Calculations on an ordered monolayer of the carboxylic acid C13H10O2 (R-COOH → RCOO* + H*, R = biphenyl-4-yl, H* on a surface anion) on bare rutile SnO2(110) (4.66 molecules per nm², 2 per cell) with BEEF-vdW on rev-vdW-DF2 geometries (remark: this kind of calculation missed its lab check; sensitive to the slab's thickness; such changes were mostly too negative; not every molecule is bonded to the surface; protons moved, so the layer isn't quite the equation's product) yield a coating-induced vacuum level shift without band bending of -2.78 eV.
With r2SCAN meta-GGA, we obtain for the recoil ejection of HfF5 from the surface of initially bare amorphous HfO2, then modified (O replaced by 2 F: 7.5 per nm²) (kick along the outward normal to the group HfF5 as a whole with ligands that it shared with its neighbours, which has 2 Hf-F and 4 F-Hf bonds to the surface and whose Hf lies 1.82 Å below the highest atom, 1.19 nm² cell at 0 K) (remark: not checked against measurements; a learned potential made the glass) a ΔE for removal of neutral HfF5 to infinity (all atoms frozen) of 14.51 eV.
With PBE0-D3(BJ) on r2SCAN+rVV10 geometries, we obtain for the reaction S-S + NH3 → S-NH2 + H-S of one molecule with one S-S bond in a-GeS2 (chosen typical bond 2.06 Å, attacked S 1×S + 1×Ge, leaving S 1×S + 1×Ge at 94° to the bond) (remark: the same calculation in r2SCAN+rVV10 missed its lab check on reaction energies; a learned potential made the glass; includes a lasting rearrangement of the glass) an overall reaction energy from the free gas molecule and guest-free glass to the product (negative if downhill) of 0.51 eV.
With r2SCAN+rVV10, we obtain for a single Zn adatom on Cu(110) an adatom–surface-atom exchange energy of 0.048 eV.
With r2SCAN molecular dynamics, we obtain for one impact of a neutral 15 eV Ar atom on non-crystalline Al2O3 with F, in reconstructed form (normal-incidence trajectory, lateral offset 1.32 Å from F (0.7 Å above top) and 1.45 Å from Al (0.5 Å below top), T = 0 K) (remark: one trajectory, not a mean; a learned potential made the glass) a maximum F recoil energy in the slab of 3.96 eV.
With r2SCAN+rVV10, we obtain for NF3 adsorbed on α-cristobalite SiO2(101) with 4.9 F per nm² (coverage 0.61 per nm², intact) (remark: not checked against measurements) a ΔE_ads (negative means binding) of -0.24 eV.
With B2GP-PLYP-D3(BJ)//ωB97X-D3(BJ), we obtain for gaseous RuMe(CO) (name: carbonyl(methyl)ruthenium) (remark: not checked against measurements; a ground state's spin is unsure; this method's vertical and adiabatic electronic energies are in an impossible order, so at least one is poor) an adiabatic electron affinity of 1.22 eV.
Calculations on the removal of one surface atom as AgO(g) on O-covered Ag(100) at a coverage of 0.8 O atoms/nm², starting from the clean surface (1.33 nm² slab cell) with RPBE//r2SCAN+rVV10 (remark: not checked against measurements; an upper bound) yield a lowest removal energy found among the sites, with any ligands supplied by the surface of 3.38 eV.